When Co at the coincidence interface of Cu(111) with two sheets of 2H-MoS2 (minimum-energy site, areal solute density 1/1.04 nm⁻², commensurate 19:12 surface cells, θ = 6.6°, ε(MoS2) = -0.2%, -0.2%) is calculated with r²SCAN+rVV10 (remark: an idealized interface, with no sites tried inside the MoS2), the shortest Co-S distance from the solute is 2.15 angstrom, the shortest Co-Cu distance from the solute is 2.69 angstrom, the shortest Co-Mo distance from the solute is 2.70 angstrom, the Bader charge of the Co solute is 0.28 e, the Hirshfeld magnetic moment on the Co solute atom is 0.00 μB and the site volume of the Co solute from Voronoi tessellation is 12.3 Å³.